Formula & System & Functional & Remark & Result \\
\hline
GaN:Zn (rock salt, 6.25 cation% Zn, 2.08% of N sites vacant for charge compensation) & relaxed lattice parameters and positions (zero stress), one Ga$_{45}$Zn$_{3}$N$_{47}$ SQS, no configurational averaging & HSE06 on r2SCAN+rVV10 geometries & this method missed its lab check & calculated energy band gap (counting any defect levels) 1.59 eV \\
rutile-phase TiO$_{2}$ with 1 substitutional Sn on the Ti sublattice per 8-formula-unit supercell & (110) film coherently strained by +2% in plane, Cm space group & DD-PBE0 on r2SCAN+rVV10 geometries & not checked against measurements & calculated energy band gap 3.30 eV \\
Ga/P co-substituted anatase TiO$_{2}$ with 1 Ga and 1 P on the Ti sublattice per 16 f.u. & relaxed to zero stress, lowest-energy configuration sampled, SG P1 & r2SCAN+rVV10 & not checked against measurements & calculated energy band gap 2.51 eV \\
polar o-HfO$_{2}$ with 6.25% of the cations replaced by Sr and 3.12% of the O sites left vacant as compensation & at zero stress, one Hf$_{30}$Sr$_{2}$O$_{62}$ SQS realization, spatially uniform switching, roles of polar and spacer layers exchanged & HSE06 on r2SCAN+rVV10 geometries & the band's highest image may be no saddle & calculated energy band gap (at the transition state) 5.61 eV \\
rock salt GaN with Ca on 16.7% of the cation sites and Ta on 8.33% of the cation sites & stress-free, one quasi-random Ga36Ca8Ta4N48 cell & HSE06 on r2SCAN+rVV10 geometries & this method missed its lab check & calculated energy band gap (counting any defect levels) 2.79 eV \\
antipolar orthorhombic ZrO$_{2}$ (space group Pbca) in which lanthanum and aluminum substitute for 3.12% and 3.12% of the cations, respectively, and 1.56% of the oxygen sites are left empty to compensate & relaxed lattice parameters and positions (zero stress), one Zr$_{30}$LaAlO$_{63}$ SQS, no configurational averaging & DFT (r2SCAN) & not checked against measurements & calculated energy band gap (counting any defect levels) 4.10 eV \\
wurtzite AlN with oxygen substituted on 6.25% of anion sites and a compensating cation-vacancy concentration of 2.08% of cation sites & epitaxial (0001) film, in-plane biaxial strain of -3%, Al$_{47}$N$_{45}$O$_{3}$ supercell & DFT (PBEsol) & the same calculation in HSE06 missed its lab check & calculated energy band gap (counting any defect levels) 3.53 eV \\
non-polar orthorhombic (Pbcn) HfO2 with Lu on 12.5% of the cation sites and Nb on 12.5% of the cation sites & stress-free, one quasi-random Hf24Lu4Nb4O64 cell & HSE06 on r2SCAN+rVV10 geometries & not checked against measurements & calculated energy band gap (counting any defect levels) 5.13 eV \\
α-In$_{2}$Se$_{3}$-like monolayer Ga$_{2}$Se$_{3}$ & ε$_{xx}$ = ε$_{yy}$ = +4%, geometry optimized from a polar structure, bottom metal CN = 4, top metal CN = 6 & r2SCAN+rVV10 & not checked against measurements; another form is lower than the polar one & calculated energy band gap 1.14 eV \\
polar o-HfO$_{2}$ with 6.25% of the cations replaced by Sr and 3.12% of the O sites left vacant as compensation & (111) film, ε$_{xx}$ = ε$_{yy}$ = -2%, single SQS cell (Hf$_{30}$Sr$_{2}$O$_{62}$) & HSE06 on r2SCAN+rVV10 geometries & not checked against measurements & calculated energy band gap (counting any defect levels) 5.43 eV \\
tetragonal (P42/nmc) ZrO2 with Ti on 18.8% of the cation sites & stress-free, one quasi-random Zr26Ti6O64 cell & hybrid DFT (HSE06) & not checked against measurements; the tetragonal cell is distorted, and is tetragonal only on average & calculated energy band gap (counting any defect levels) 4.92 eV \\
polar orthorhombic (Pca21) Hf0.5Zr0.5O2 with Mg on 3.12% of the cation sites and compensating vacancies on 1.56% of the O sites & (111) film at +3% biaxial strain, one quasi-random Zr16Hf15MgO63 cell & r2SCAN+rVV10 & not checked against measurements & calculated energy band gap (counting any defect levels) 4.12 eV \\
wurtzite AlN with Sc on 25% of the cation sites & (0001) film at +2% biaxial strain, one quasi-random Al36Sc12N48 cell, uniform polarization reversal through the layered hexagonal structure & HSE06 on r2SCAN+rVV10 geometries & - & calculated energy band gap (at the transition state) 2.85 eV \\
monoclinic (P21/c) HfO2 with Ta on 3.12% of the cation sites and N on 1.56% of the anion sites & stress-free, one quasi-random Hf31TaO63N cell & HSE06 on r2SCAN+rVV10 geometries & not checked against measurements & calculated energy band gap (counting any defect levels) 5.13 eV \\
(110)-oriented SrTiO$_{3}$/BaTiO$_{3}$ perovskite superlattice & alternating 2 and 2 cation planes, zero stress, space group Pc & HSE06 on r2SCAN+rVV10 geometries & not checked against measurements & calculated energy band gap 3.61 eV \\
polar o-HfO$_{2}$ with 3.12% of the cations replaced by Ni and 1.56% of the O sites left vacant as compensation & relaxed lattice parameters and positions (zero stress), one Hf$_{31}$NiO$_{63}$ SQS, no configurational averaging & DFT (PBEsol) & not checked against measurements & calculated energy band gap (counting any defect levels) 1.20 eV \\
ZB AlN containing 4.17% lanthanum (cation basis) & relaxed lattice parameters and positions (zero stress), one Al$_{46}$La$_{2}$N$_{48}$ SQS, no configurational averaging & HSE06 on r2SCAN+rVV10 geometries & this method missed its lab check & calculated energy band gap (counting any defect levels) 4.06 eV \\
rutile-structured TiO$_{2}$ with In-for-Ti and F-for-O substitutions (1 and 1, respectively, per 8-f.u. supercell) & lowest-energy arrangement identified, zero stress, space group Cm (No. 8) & DD-PBE0 on r2SCAN+rVV10 geometries & not checked against measurements & calculated energy band gap 3.46 eV \\
yttrium-substituted ZrO$_{2}$ in the ferroelectric o-phase (Pca21) with a cation doping level of 6.25%, a compensating vacancy concentration of 1.56% of O sites and sequential dopant filling of adjacent (001) cation layers & Zr$_{30}$Y$_{2}$O$_{63}$ supercell, zero stress & DFT-LDA & not checked against measurements & calculated energy band gap (counting any defect levels) 3.64 eV \\
polar orthorhombic (Pca21) HfO2 with In on 3.12% of the cation sites and Ta on 3.12% of the cation sites & stress-free, one quasi-random Hf30InTaO64 cell & HSE06 on r2SCAN+rVV10 geometries & not checked against measurements & calculated energy band gap (counting any defect levels) 5.37 eV \\
polar Pca2₁ phase of HfO$_{2}$ with 6.25 cat.% Si & biaxially strained (0%) (111) film, single Hf$_{30}$Si$_{2}$O$_{64}$ SQS, coherent polarization reversal, O-crossing path through Pbcm (cation planes traversed) & HSE06 on r2SCAN+rVV10 geometries & - & calculated energy band gap (at the transition state) 5.68 eV \\
noncentrosymmetric orthorhombic Pca2₁ polymorph of Hf$_{0.75}$Zr$_{0.25}$O$_{2}$ & relaxed lattice parameters and positions (zero stress), one Hf$_{24}$Zr$_{8}$O$_{64}$ SQS, no configurational averaging & r2SCAN+rVV10 & - & calculated energy band gap 4.68 eV \\
12.5% Ce-substituted monoclinic HfO$_{2}$, P21/c, with dopant layers occupying successive neighbouring cation planes perpendicular to c of the polar phase & Hf$_{28}$Ce$_{4}$O$_{64}$ supercell, zero stress & HSE06 on r2SCAN+rVV10 geometries & not checked against measurements & calculated energy band gap (counting any defect levels) 3.91 eV \\
noncentrosymmetric orthorhombic Pca2₁ polymorph of ZrO$_{2}$ & (001)-oriented film, -1% biaxial strain & HSE06 on r2SCAN+rVV10 geometries & not checked against measurements & calculated energy band gap 5.51 eV \\